| crystal | case | method | net Bader charge on B in the ground state [e] | Bader charge difference Δq of B (defective minus pristine crystal) [e] |
|---|---|---|---|---|
| hexagonal boron nitride | point defect C<sub>N</sub>, at the measured lattice, charge -1, atom: B with 1 C at 1.46 Å and 2 N at 1.47 Å, 1.5 Å from the defect | r²SCAN | 2.10 | -0.12 |